Compound, Symmetry, Method, Result
Mg2Zn3Ga8, C2/m, r²SCAN, unscreened Drude ħω_p 4.69 eV; smallest eigenvalue of the unscreened plasma frequency tensor 4.03 eV; ħω of the lowest plasmon 13.38 eV; negative of the ratio of the real to the imaginary part of the permittivity at 633 nm 0.37; percentage of solar radiation absorbed by an opaque slab 27 %; luminous transmittance of a 10 nm thick film 9 %
Ba2LaMg9, R-3m, r²SCAN, unscreened Drude ħω_p 3.13 eV; smallest eigenvalue of the unscreened plasma frequency tensor 2.97 eV; ħω of the lowest plasmon 9.46 eV; negative of the ratio of the real to the imaginary part of the permittivity at 633 nm 0.70; percentage of solar radiation absorbed by an opaque slab 33 %; luminous transmittance of a 10 nm thick film 34 %
ZrPdPt4, C2/m, r²SCAN, unscreened Drude ħω_p 4.74 eV; smallest eigenvalue of the unscreened plasma frequency tensor 4.21 eV; negative of the ratio of the real to the imaginary part of the permittivity at 633 nm 0.27; percentage of solar radiation absorbed by an opaque slab 35 %; luminous transmittance of a 10 nm thick film 23 %; hyperbolic bandwidth 0.00 eV
Sc8OSe4S3, R-3m, r²SCAN, unscreened Drude ħω_p 2.33 eV; smallest eigenvalue of the unscreened plasma frequency tensor 1.37 eV; ħω of the lowest plasmon 18.88 eV; negative of the ratio of the real to the imaginary part of the permittivity at 633 nm 0.32; percentage of solar radiation absorbed by an opaque slab 46 %; luminous transmittance of a 10 nm thick film 50 %
Sr2Pd21As6, Fm-3m, r²SCAN, unscreened Drude ħω_p 2.67 eV; ħω of the lowest plasmon 14.97 eV; negative of the ratio of the real to the imaginary part of the permittivity at 633 nm 0.25; percentage of solar radiation absorbed by an opaque slab 44 %; luminous transmittance of a 10 nm thick film 29 %; absorptive part ε2 of the interband dielectric function averaged from 800 to 2500 nm 36
Ba3AgGa4, Pmmn, r²SCAN, unscreened Drude ħω_p 2.22 eV; smallest eigenvalue of the unscreened plasma frequency tensor 0.85 eV; ħω of the lowest plasmon 10.37 eV; percentage of solar radiation absorbed by an opaque slab 47 %; luminous transmittance of a 10 nm thick film 28 %; hyperbolic bandwidth 0.00 eV
La3Mg2Au3Al, Amm2, r²SCAN, unscreened Drude ħω_p 3.18 eV; smallest eigenvalue of the unscreened plasma frequency tensor 2.41 eV; ħω of the lowest plasmon 11.56 eV; negative of the ratio of the real to the imaginary part of the permittivity at 633 nm 0.31; percentage of solar radiation absorbed by an opaque slab 39 %; luminous transmittance of a 10 nm thick film 27 %
NbV2Ir, Ama2, r²SCAN, unscreened Drude ħω_p 3.91 eV; smallest eigenvalue of the unscreened plasma frequency tensor 3.85 eV; ħω of the lowest plasmon 10.46 eV; negative of the ratio of the real to the imaginary part of the permittivity at 633 nm 0.13; percentage of solar radiation absorbed by an opaque slab 34 %; luminous transmittance of a 10 nm thick film 11 %
YMg4Pd2, P4_2/mnm, r²SCAN, unscreened Drude ħω_p 4.41 eV; smallest eigenvalue of the unscreened plasma frequency tensor 4.28 eV; ħω of the lowest plasmon 10.70 eV; negative of the ratio of the real to the imaginary part of the permittivity at 633 nm 1.4; percentage of solar radiation absorbed by an opaque slab 24 %; luminous transmittance of a 10 nm thick film 38 %
Nb3V3Sb2, Pmm2, r²SCAN, unscreened Drude ħω_p 2.16 eV; ħω of the lowest plasmon 20.17 eV; percentage of solar radiation absorbed by an opaque slab 39 %; luminous transmittance of a 10 nm thick film 15 %; hyperbolic bandwidth 0.00 eV; absorptive part ε2 of the interband dielectric function averaged from 800 to 2500 nm 50
ScSe5, Cmcm, r2SCAN+rVV10, unscreened Drude ħω_p 3.87 eV; smallest eigenvalue of the unscreened plasma frequency tensor 0.24 eV; ħω of the lowest plasmon 3.57 eV; photon-energy span of the clear window above the plasmon 0.00 eV; negative of the ratio of the real to the imaginary part of the permittivity at 633 nm 0.30; percentage of solar radiation absorbed by an opaque slab 53 %
FeB2, P63/mmc, r²SCAN, unscreened Drude ħω_p 2.53 eV; smallest eigenvalue of the unscreened plasma frequency tensor 2.00 eV; ħω of the lowest plasmon 6.08 eV; percentage of solar radiation absorbed by an opaque slab 50 %; luminous transmittance of a 10 nm thick film 20 %; hyperbolic bandwidth 0.00 eV
CaAuSb, R3m, r2SCAN+rVV10, unscreened Drude ħω_p 1.86 eV; smallest eigenvalue of the unscreened plasma frequency tensor 1.44 eV; ħω of the lowest plasmon 12.43 eV; percentage of solar radiation absorbed by an opaque slab 56 %; luminous transmittance of a 10 nm thick film 27 %; hyperbolic bandwidth 0.00 eV
LaPd2In3, P6/mmm, r²SCAN, unscreened Drude ħω_p 5.58 eV; smallest eigenvalue of the unscreened plasma frequency tensor 5.18 eV; ħω of the lowest plasmon 11.56 eV; negative of the ratio of the real to the imaginary part of the permittivity at 633 nm 0.61; percentage of solar radiation absorbed by an opaque slab 41 %; luminous transmittance of a 10 nm thick film 40 %
MoGaAl4, Cmc2_1, r²SCAN, unscreened Drude ħω_p 3.67 eV; smallest eigenvalue of the unscreened plasma frequency tensor 3.34 eV; ħω of the lowest plasmon 17.19 eV; percentage of solar radiation absorbed by an opaque slab 42 %; luminous transmittance of a 10 nm thick film 16 %; hyperbolic bandwidth 0.00 eV
CaY2Al9, R-3m, r²SCAN, unscreened Drude ħω_p 3.52 eV; smallest eigenvalue of the unscreened plasma frequency tensor 3.35 eV; ħω of the lowest plasmon 14.26 eV; negative of the ratio of the real to the imaginary part of the permittivity at 633 nm 0.47; percentage of solar radiation absorbed by an opaque slab 32 %; luminous transmittance of a 10 nm thick film 17 %
Ca3Ru4Ge4, I-43m, r²SCAN, unscreened Drude ħω_p 2.00 eV; ħω of the lowest plasmon 13.78 eV; percentage of solar radiation absorbed by an opaque slab 48 %; luminous transmittance of a 10 nm thick film 38 %; absorptive part ε2 of the interband dielectric function averaged from 800 to 2500 nm 37
Sr2MgAu4Al3, P-4m2, r²SCAN, unscreened Drude ħω_p 4.73 eV; smallest eigenvalue of the unscreened plasma frequency tensor 3.88 eV; ħω of the lowest plasmon 8.47 eV; negative of the ratio of the real to the imaginary part of the permittivity at 633 nm 0.89; percentage of solar radiation absorbed by an opaque slab 28 %; luminous transmittance of a 10 nm thick film 31 %
SnMo6S8 Chevrel phase, -, r²SCAN, unscreened Drude ħω_p 1.65 eV; smallest eigenvalue of the unscreened plasma frequency tensor 1.51 eV; ħω of the lowest plasmon 22.16 eV; percentage of solar radiation absorbed by an opaque slab 60 %; luminous transmittance of a 10 nm thick film 30 %; hyperbolic bandwidth 0.00 eV
PdAgZn2, P2/m, r²SCAN, unscreened Drude ħω_p 7.55 eV; smallest eigenvalue of the unscreened plasma frequency tensor 6.95 eV; negative of the ratio of the real to the imaginary part of the permittivity at 633 nm 3.0; percentage of solar radiation absorbed by an opaque slab 20 %; luminous transmittance of a 10 nm thick film 52 %; hyperbolic bandwidth 0.00 eV
IrB, P4/nmm, r²SCAN, unscreened Drude ħω_p 5.22 eV; smallest eigenvalue of the unscreened plasma frequency tensor 3.41 eV; ħω of the lowest plasmon 11.55 eV; negative of the ratio of the real to the imaginary part of the permittivity at 633 nm 0.22; percentage of solar radiation absorbed by an opaque slab 40 %; luminous transmittance of a 10 nm thick film 22 %
La2Ir4CuP3, P-4m2, r²SCAN, unscreened Drude ħω_p 3.01 eV; smallest eigenvalue of the unscreened plasma frequency tensor 1.91 eV; ħω of the lowest plasmon 16.55 eV; percentage of solar radiation absorbed by an opaque slab 50 %; luminous transmittance of a 10 nm thick film 23 %; hyperbolic bandwidth 0.00 eV
Sc8CP3Te4, R-3m, r²SCAN, unscreened Drude ħω_p 2.98 eV; smallest eigenvalue of the unscreened plasma frequency tensor 1.80 eV; ħω of the lowest plasmon 17.21 eV; percentage of solar radiation absorbed by an opaque slab 62 %; luminous transmittance of a 10 nm thick film 42 %; hyperbolic bandwidth 0.24 eV
Fe6GeSi, P4/mmm, r²SCAN, unscreened Drude ħω_p 5.28 eV; negative of the ratio of the real to the imaginary part of the permittivity at 633 nm 0.25; percentage of solar radiation absorbed by an opaque slab 38 %; luminous transmittance of a 10 nm thick film 22 %; absorptive part ε2 of the interband dielectric function averaged from 800 to 2500 nm 30
NiRh4Ga5, P4/mmm, r²SCAN, unscreened Drude ħω_p 4.71 eV; smallest eigenvalue of the unscreened plasma frequency tensor 3.90 eV; ħω of the lowest plasmon 19.11 eV; percentage of solar radiation absorbed by an opaque slab 45 %; luminous transmittance of a 10 nm thick film 30 %; hyperbolic bandwidth 0.00 eV
BaMgAl, I4/mmm, r²SCAN, unscreened Drude ħω_p 3.01 eV; smallest eigenvalue of the unscreened plasma frequency tensor 1.20 eV; ħω of the lowest plasmon 9.77 eV; negative of the ratio of the real to the imaginary part of the permittivity at 633 nm 0.19; percentage of solar radiation absorbed by an opaque slab 43 %; luminous transmittance of a 10 nm thick film 26 %
Y4Rh3Ag, P4/mmm, r²SCAN, unscreened Drude ħω_p 4.63 eV; smallest eigenvalue of the unscreened plasma frequency tensor 4.28 eV; ħω of the lowest plasmon 11.53 eV; negative of the ratio of the real to the imaginary part of the permittivity at 633 nm 0.68; percentage of solar radiation absorbed by an opaque slab 39 %; luminous transmittance of a 10 nm thick film 49 %
La2IrSi, P2_1/m, r²SCAN, unscreened Drude ħω_p 2.60 eV; smallest eigenvalue of the unscreened plasma frequency tensor 1.96 eV; ħω of the lowest plasmon 12.41 eV; percentage of solar radiation absorbed by an opaque slab 49 %; luminous transmittance of a 10 nm thick film 27 %; hyperbolic bandwidth 0.00 eV
Nb2Se, P4/nmm, r2SCAN+rVV10, unscreened Drude ħω_p 2.97 eV; smallest eigenvalue of the unscreened plasma frequency tensor 2.05 eV; ħω of the lowest plasmon 21.50 eV; percentage of solar radiation absorbed by an opaque slab 44 %; luminous transmittance of a 10 nm thick film 27 %; hyperbolic bandwidth 0.00 eV
Pd8Ge2S, C2/m, r²SCAN, unscreened Drude ħω_p 3.85 eV; smallest eigenvalue of the unscreened plasma frequency tensor 3.01 eV; ħω of the lowest plasmon 15.83 eV; negative of the ratio of the real to the imaginary part of the permittivity at 633 nm 0.01; percentage of solar radiation absorbed by an opaque slab 43 %; luminous transmittance of a 10 nm thick film 26 %
ScHf2Pd9, P4/mmm, r²SCAN, unscreened Drude ħω_p 3.57 eV; smallest eigenvalue of the unscreened plasma frequency tensor 3.50 eV; ħω of the lowest plasmon 0.73 eV; photon-energy span of the clear window above the plasmon 0.00 eV; percentage of solar radiation absorbed by an opaque slab 47 %; luminous transmittance of a 10 nm thick film 9 %
Li5In4, P-3m1, r²SCAN, unscreened Drude ħω_p 4.53 eV; ħω of the lowest plasmon 11.45 eV; percentage of solar radiation absorbed by an opaque slab 44 %; luminous transmittance of a 10 nm thick film 15 %; hyperbolic bandwidth 0.00 eV; absorptive part ε2 of the interband dielectric function averaged from 800 to 2500 nm 14